DFT results

Formula  System  Functional  Remark  Result
InGaZnO$_4$ (amorphous, low density, 5.24 g/cm³)  O atom (neighbours Ga at 1.86 Å (which has 4 O), Ga at 1.90 Å (4 O), Zn at 2.03 Å (4 O), Zn at 2.27 Å (4 O)), quenched sample no. 7, free of defects, convolved with a 1 eV broadening function, energies calibrated on the observed peak of ZnO  LAK with a full core hole on r²SCAN geometries  not checked against measurements; a learned potential made the glass  peak cross-section of the O K-edge absorption (1st of 3 peaks) 1.33 Mb; peak cross-section of the O K-edge absorption (2nd of 3 peaks) 0.97 Mb; peak cross-section of the O K-edge absorption (3rd of 3 peaks) 0.34 Mb
amorphous In-Ga oxide (In:Ga = 3:1)  O atom (neighbours Ga at 1.91 Å (which has 5 O), In at 2.07 Å (5 O), In at 2.17 Å (5 O); 2.17 Å from the defect) at an O vacancy (charge 0; the missing O was bonded to 3 In and 1 Ga; nearest metals In at 1.8 Å, In at 2.0 Å, Ga at 2.1 Å, In at 2.7 Å and Ga at 3.7 Å), 1 eV broadening, energy scale calibrated to ZnO's measured peak  r²SCAN with a full core hole  not checked against measurements; a learned potential made the glass; it may ionize in a larger cell  peak cross-section of the O K-edge absorption (1st of 4 peaks) 0.82 Mb; peak cross-section of the O K-edge absorption (2nd of 4 peaks) 0.77 Mb; peak cross-section of the O K-edge absorption (3rd of 4 peaks) 0.73 Mb; peak cross-section of the O K-edge absorption (4th of 4 peaks) 0.28 Mb
amorphous In-Ga-Zn-O (In:Ga:Zn = 3:2:1)  O atom (neighbours Ga at 1.87 Å (which has 5 O), Zn at 1.93 Å (5 O), In at 2.09 Å (5 O)), quenched sample no. 6, free of defects, convolved with a 1 eV broadening function, energies calibrated on the observed peak of ZnO  LAK with a full core hole on r²SCAN geometries  not checked against measurements; a learned potential made the glass  peak cross-section of the O K-edge absorption (1st of 3 peaks) 0.92 Mb; peak cross-section of the O K-edge absorption (2nd of 3 peaks) 0.86 Mb; peak cross-section of the O K-edge absorption (3rd of 3 peaks) 0.42 Mb
amorphous Ga-Zn oxide (Ga:Zn = 1:1)  O atom (neighbours Ga at 1.83 Å (which has 5 O), Ga at 1.90 Å (5 O), Zn at 2.18 Å (6 O)), defect-free, quenched sample 4, 1 eV broadening, energy scale calibrated to ZnO's measured peak  LAK with a full core hole on r²SCAN geometries  not checked against measurements; a learned potential made the glass  peak cross-section of the O K-edge absorption (1st of 2 peaks) 1.22 Mb; peak cross-section of the O K-edge absorption (2nd of 2 peaks) 0.54 Mb
amorphous In-Ga-Zn-O (In:Ga:Zn = 2:1:3)  O atom (neighbours Zn at 1.95 Å (which has 4 O), Zn at 1.99 Å (4 O), Zn at 2.08 Å (4 O), In at 2.27 Å (6 O)), quenched sample no. 1, free of defects, convolved with a 1 eV broadening function, energies calibrated on the observed peak of ZnO  r²SCAN with half a core hole  not checked against measurements; a learned potential made the glass  peak cross-section of the O K-edge absorption (1st of 3 peaks) 1.13 Mb; peak cross-section of the O K-edge absorption (2nd of 3 peaks) 0.96 Mb; peak cross-section of the O K-edge absorption (3rd of 3 peaks) 0.58 Mb
amorphous In-Ga-Zn-O (In:Ga:Zn = 1:2:1)  O atom (neighbours Ga at 1.86 Å (which has 4 O), Ga at 1.93 Å (4 O), Ga at 2.14 Å (5 O), Zn at 2.24 Å (6 O)), quenched sample no. 7, free of defects, convolved with a 1 eV broadening function, energies calibrated on the observed peak of ZnO  r²SCAN with a full core hole  not checked against measurements; a learned potential made the glass  peak cross-section of the O K-edge absorption (1st of 2 peaks) 1.43 Mb; peak cross-section of the O K-edge absorption (2nd of 2 peaks) 0.90 Mb
amorphous Ga-Zn mixed oxide with a molar Ga-to-Zn ratio of 5:1  O atom (of a hydroxyl; neighbours Zn at 1.98 Å (which has 5 O), Ga at 2.11 Å (5 O), Ga at 2.18 Å (5 O); H at 0.969 Å; 0.97 Å from the defect) at interstitial H (charge +1; as a hydroxyl; nearest metals Ga at 2.4 Å, Zn at 2.4 Å, Ga at 2.6 Å, Ga at 3.1 Å and Ga at 3.2 Å), broadening of 1 eV, energy axis shifted so the ZnO peak matches experiment  LAK with a full core hole on r²SCAN geometries  not checked against measurements; a learned potential made the glass  peak cross-section of the O K-edge absorption (1st of 2 peaks) 1.56 Mb; peak cross-section of the O K-edge absorption (2nd of 2 peaks) 0.85 Mb
amorphous Ga-Zn oxide (Ga:Zn = 2:1)  O atom (neighbours Ga at 1.86 Å (which has 4 O), Ga at 1.87 Å (4 O), Ga at 1.90 Å (5 O)), defect-free, quenched sample 6, 1 eV broadening, energy scale calibrated to ZnO's measured peak  r²SCAN with a full core hole  not checked against measurements; a learned potential made the glass  peak cross-section of the O K-edge absorption (1st of 2 peaks) 1.26 Mb; peak cross-section of the O K-edge absorption (2nd of 2 peaks) 0.99 Mb
amorphous In-Ga oxide (In:Ga = 2:1)  O atom (neighbours Ga at 1.80 Å (which has 4 O), Ga at 1.82 Å (4 O), In at 2.20 Å (6 O); 2.54 Å from the defect) at an O vacancy (charge +2; the missing O was bonded to 1 In and 2 Ga; nearest metals Ga at 2.6 Å, In at 2.7 Å, In at 2.9 Å, Ga at 2.9 Å and Ga at 3.5 Å), 1 eV broadening, energy scale calibrated to ZnO's measured peak  r²SCAN with half a core hole  not checked against measurements; a learned potential made the glass; includes a lasting rearrangement of the glass  peak cross-section of the O K-edge absorption (1st of 3 peaks) 0.93 Mb; peak cross-section of the O K-edge absorption (2nd of 3 peaks) 0.98 Mb; peak cross-section of the O K-edge absorption (3rd of 3 peaks) 1.15 Mb
amorphous In-Ga oxide (In:Ga = 1:2)  O atom (neighbours Ga at 1.80 Å (which has 4 O), Ga at 1.92 Å (4 O), In at 2.22 Å (6 O); 3.12 Å from the defect) at an O vacancy (charge 0; the missing O was bonded to 3 Ga; nearest metals Ga at 1.5 Å, Ga at 1.6 Å, Ga at 2.6 Å, In at 3.1 Å and Ga at 3.4 Å), 1 eV broadening, energy scale calibrated to ZnO's measured peak  LAK with a full core hole on r²SCAN geometries  not checked against measurements; a learned potential made the glass  peak cross-section of the O K-edge absorption (1st of 3 peaks) 1.19 Mb; peak cross-section of the O K-edge absorption (2nd of 3 peaks) 0.80 Mb; peak cross-section of the O K-edge absorption (3rd of 3 peaks) 0.45 Mb
amorphous In-Ga-Zn-O (In:Ga:Zn = 1:3:2)  O atom (neighbours Ga at 1.87 Å (which has 4 O), Zn at 2.02 Å (5 O), Zn at 2.04 Å (4 O)), quenched sample no. 7, free of defects, convolved with a 1 eV broadening function, energies calibrated on the observed peak of ZnO  LAK with a full core hole on r²SCAN geometries  not checked against measurements; a learned potential made the glass  peak cross-section of the O K-edge absorption (1st of 6 peaks) 1.28 Mb; peak cross-section of the O K-edge absorption (2nd of 6 peaks) 0.69 Mb; peak cross-section of the O K-edge absorption (3rd of 6 peaks) 0.57 Mb; peak cross-section of the O K-edge absorption (4th of 6 peaks) 0.54 Mb; peak cross-section of the O K-edge absorption (5th of 6 peaks) 0.44 Mb; peak cross-section of the O K-edge absorption (6th of 6 peaks) 0.44 Mb
amorphous Ga-Zn mixed oxide with a molar Ga-to-Zn ratio of 1:5  O atom (neighbours Zn at 1.92 Å (which has 3 O), Zn at 1.95 Å (4 O), Zn at 2.01 Å (4 O), Zn at 2.20 Å (4 O)), quenched sample no. 2, free of defects, convolved with a 1 eV broadening function, energies calibrated on the observed peak of ZnO  LAK with a full core hole on r²SCAN geometries  not checked against measurements; a learned potential made the glass  peak cross-section of the O K-edge absorption (1st of 3 peaks) 1.09 Mb; peak cross-section of the O K-edge absorption (2nd of 3 peaks) 0.93 Mb; peak cross-section of the O K-edge absorption (3rd of 3 peaks) 0.46 Mb
amorphous In-Ga-Zn-O (In:Ga:Zn = 1:1:2)  O atom (neighbours Ga at 1.92 Å (which has 4 O), Ga at 1.99 Å (4 O), In at 2.10 Å (5 O), Zn at 2.32 Å (4 O); 3.8 Å from the defect) at an O vacancy (charge +2; the missing O was bonded to 2 Ga and 1 Zn; nearest metals Zn at 1.9 Å, Ga at 2.2 Å, Zn at 2.5 Å, Zn at 2.6 Å and Ga at 2.9 Å), broadening of 1 eV, energy axis shifted so the ZnO peak matches experiment  r²SCAN with half a core hole  not checked against measurements; a learned potential made the glass; includes a lasting rearrangement of the glass  peak cross-section of the O K-edge absorption (1st of 2 peaks) 1.15 Mb; peak cross-section of the O K-edge absorption (2nd of 2 peaks) 1.20 Mb
amorphous In-Ga-Zn oxide (In:Ga:Zn = 2:2:1)  O atom (of a hydroxyl; neighbours Zn at 1.99 Å (which has 4 O), In at 2.15 Å (6 O); H at 0.986 Å; 0.99 Å from the defect) at interstitial H (charge +1; as a hydroxyl; nearest metals Zn at 2.3 Å, Zn at 2.5 Å, In at 2.7 Å, Ga at 2.9 Å and Ga at 3.0 Å), 1 eV broadening, energy scale calibrated to ZnO's measured peak  r²SCAN with a full core hole  not checked against measurements; a learned potential made the glass; includes a lasting rearrangement of the glass  peak cross-section of the O K-edge absorption (1st of 2 peaks) 1.01 Mb; peak cross-section of the O K-edge absorption (2nd of 2 peaks) 1.45 Mb
amorphous In-Zn oxide (In:Zn = 2:1)  O atom (of a hydroxyl; neighbours In at 2.22 Å (which has 6 O), In at 2.25 Å (6 O), In at 2.37 Å (6 O); H at 0.983 Å; 0.98 Å from the defect) at interstitial H (charge +1; as a hydroxyl; nearest metals In at 2.7 Å, In at 2.8 Å, Zn at 2.8 Å, In at 2.9 Å and In at 3.1 Å), 1 eV broadening, energy scale calibrated to ZnO's measured peak  LAK with a full core hole on r²SCAN geometries  not checked against measurements; a learned potential made the glass  peak cross-section of the O K-edge absorption (1st of 2 peaks) 1.12 Mb; peak cross-section of the O K-edge absorption (2nd of 2 peaks) 1.23 Mb
amorphous In2O3  O atom (neighbours In at 2.15 Å (which has 5 O), In at 2.16 Å (5 O), In at 2.27 Å (4 O), In at 2.33 Å (6 O); 2.94 Å from the defect) at an O vacancy (charge 0; the missing O was bonded to 3 In; nearest metals In at 1.9 Å, In at 2.0 Å, In at 2.3 Å, In at 2.5 Å and In at 3.4 Å), 1 eV broadening, energy scale calibrated to ZnO's measured peak  r²SCAN with half a core hole  not checked against measurements; a learned potential made the glass; it may ionize in a larger cell; includes a lasting rearrangement of the glass  peak cross-section of the O K-edge absorption (1st of 2 peaks) 1.02 Mb; peak cross-section of the O K-edge absorption (2nd of 2 peaks) 0.98 Mb
amorphous In-Ga-Zn oxide (In:Ga:Zn = 1:4:1)  O atom (neighbours Ga at 1.87 Å (which has 5 O), Ga at 2.10 Å (5 O), In at 2.18 Å (6 O)), defect-free, quenched sample 5, 1 eV broadening, energy scale calibrated to ZnO's measured peak  LAK with a full core hole on r²SCAN geometries  not checked against measurements; a learned potential made the glass  peak cross-section of the O K-edge absorption (1st of 4 peaks) 0.96 Mb; peak cross-section of the O K-edge absorption (2nd of 4 peaks) 0.79 Mb; peak cross-section of the O K-edge absorption (3rd of 4 peaks) 0.92 Mb; peak cross-section of the O K-edge absorption (4th of 4 peaks) 0.30 Mb
amorphous In-Ga-Zn-O (In:Ga:Zn = 3:1:1)  O atom (neighbours Ga at 1.82 Å (which has 4 O), Zn at 1.97 Å (4 O), In at 2.11 Å (5 O)), quenched sample no. 7, free of defects, convolved with a 1 eV broadening function, energies calibrated on the observed peak of ZnO  r²SCAN with half a core hole  not checked against measurements; a learned potential made the glass  peak cross-section of the O K-edge absorption (1st of 2 peaks) 1.16 Mb; peak cross-section of the O K-edge absorption (2nd of 2 peaks) 0.64 Mb
amorphous In-Zn mixed oxide with a molar In-to-Zn ratio of 1:2  O atom (neighbours Zn at 1.83 Å (which has 4 O), Zn at 1.89 Å (4 O), Zn at 1.95 Å (4 O), Zn at 2.13 Å (5 O)), quenched sample no. 6, free of defects, convolved with a 1 eV broadening function, energies calibrated on the observed peak of ZnO  r²SCAN with a full core hole  not checked against measurements; a learned potential made the glass  peak cross-section of the O K-edge absorption (1st of 4 peaks) 1.10 Mb; peak cross-section of the O K-edge absorption (2nd of 4 peaks) 0.94 Mb; peak cross-section of the O K-edge absorption (3rd of 4 peaks) 0.46 Mb; peak cross-section of the O K-edge absorption (4th of 4 peaks) 0.48 Mb
amorphous In-Ga-Zn-O (In:Ga:Zn = 1:3:6)  O atom (neighbours Ga at 1.83 Å (which has 4 O), Zn at 1.85 Å (3 O), Zn at 2.01 Å (4 O); 2.59 Å from the defect) at an O vacancy (charge 0; the missing O was bonded to 2 Ga and 1 Zn; nearest metals Ga at 1.5 Å, Ga at 1.6 Å, Zn at 2.4 Å, Ga at 3.3 Å and Zn at 3.5 Å), broadening of 1 eV, energy axis shifted so the ZnO peak matches experiment  LAK with a full core hole on r²SCAN geometries  not checked against measurements; a learned potential made the glass  peak cross-section of the O K-edge absorption (1st of 3 peaks) 1.03 Mb; peak cross-section of the O K-edge absorption (2nd of 3 peaks) 0.69 Mb; peak cross-section of the O K-edge absorption (3rd of 3 peaks) 0.49 Mb
amorphous In-Zn mixed oxide with a molar In-to-Zn ratio of 1:5  O atom (of a hydroxyl; neighbours Zn at 2.04 Å (which has 4 O), Zn at 2.05 Å (4 O), In at 2.14 Å (5 O); H at 0.979 Å; 0.98 Å from the defect) at interstitial H (charge +1; as a hydroxyl; nearest metals In at 2.5 Å, Zn at 2.5 Å, Zn at 2.6 Å, Zn at 2.8 Å and Zn at 2.8 Å), broadening of 1 eV, energy axis shifted so the ZnO peak matches experiment  r²SCAN with a full core hole  not checked against measurements; a learned potential made the glass; includes a lasting rearrangement of the glass  peak cross-section of the O K-edge absorption (1st of 2 peaks) 0.96 Mb; peak cross-section of the O K-edge absorption (2nd of 2 peaks) 1.68 Mb
amorphous In-Zn mixed oxide with a molar In-to-Zn ratio of 1:1  O atom (of a hydroxyl; neighbours In at 2.26 Å (which has 5 O), In at 2.27 Å (6 O), In at 2.37 Å (6 O); H at 0.978 Å; 0.98 Å from the defect) at interstitial H (charge +1; as a hydroxyl; nearest metals In at 2.6 Å, In at 2.7 Å, In at 2.7 Å, In at 2.8 Å and In at 2.9 Å), broadening of 1 eV, energy axis shifted so the ZnO peak matches experiment  r²SCAN with half a core hole  not checked against measurements; a learned potential made the glass  peak cross-section of the O K-edge absorption (1st of 2 peaks) 1.01 Mb; peak cross-section of the O K-edge absorption (2nd of 2 peaks) 1.19 Mb
amorphous In-Zn mixed oxide with a molar In-to-Zn ratio of 5:1  O atom (of a hydroxyl; neighbours In at 2.15 Å (which has 5 O), In at 2.23 Å (5 O), In at 2.44 Å (6 O); H at 0.983 Å; 0.98 Å from the defect) at interstitial H (charge +1; as a hydroxyl; nearest metals In at 2.6 Å, In at 2.8 Å, In at 2.9 Å, In at 2.9 Å and In at 3.1 Å), broadening of 1 eV, energy axis shifted so the ZnO peak matches experiment  LAK with a full core hole on r²SCAN geometries  not checked against measurements; a learned potential made the glass  peak cross-section of the O K-edge absorption (1st of 3 peaks) 1.08 Mb; peak cross-section of the O K-edge absorption (2nd of 3 peaks) 1.35 Mb; peak cross-section of the O K-edge absorption (3rd of 3 peaks) 0.42 Mb
amorphous In-Ga oxide (In:Ga = 1:5)  O atom (neighbours Ga at 1.82 Å (which has 4 O), Ga at 1.97 Å (5 O), In at 2.19 Å (5 O)), defect-free, quenched sample 4, 1 eV broadening, energy scale calibrated to ZnO's measured peak  LAK with a full core hole on r²SCAN geometries  not checked against measurements; a learned potential made the glass  peak cross-section of the O K-edge absorption (1st of 4 peaks) 0.83 Mb; peak cross-section of the O K-edge absorption (2nd of 4 peaks) 1.10 Mb; peak cross-section of the O K-edge absorption (3rd of 4 peaks) 0.69 Mb; peak cross-section of the O K-edge absorption (4th of 4 peaks) 0.37 Mb